1. Ti5Co4Ag [P4/mmm], +1.5% uniaxial strain along [110], other dimensions held: PBEsol mean NN distance 2.562 Å, distance from silver to the closest atom in its first coordination shell 2.880 Å, distance from silver to the furthest atom in its first coordination sphere 2.915 Å
2. InGeBi [Cm], on the lattice of InGeSb: PBEsol mean NN distance 2.794 Å, average distance from the Bi site to the atoms in its nearest-neighbour shell 3.024 Å